Calculated properties

[SOGGA] CoAl7 (Fm-3m): DOS within ~0.2 eV of E_F = 0.530 states/eV per atom
[DFT-PBEsol] Fr2CsK3Cl6 (C2/m) (remark: without LO-TO splitting): highest phonon wavenumber at q = 0 (without LO–TO splitting) = 143 cm⁻¹